DFT results

Crystal; System; Theory; Remark; Nuclear quadrupole coupling constant C_Q of ¹⁷O [MHz]; Asymmetry parameter η of the electric field gradient tensor
amorphous InGaZnO4 of low density (5.53 g/cm³); "O atom (bonded to 1 Ga and 2 Zn; 3.20 Å from the defect) at an O vacancy (charge 0; the missing O was bonded to 2 Ga and 2 Zn; nearest metals Ga at 1.2 Å, Zn at 1.8 Å, Zn at 1.9 Å, Ga at 2.6 Å and Ga at 2.9 Å)"; r2SCAN; "such values missed their lab check; a learned potential made the glass"; 4.82; 0.89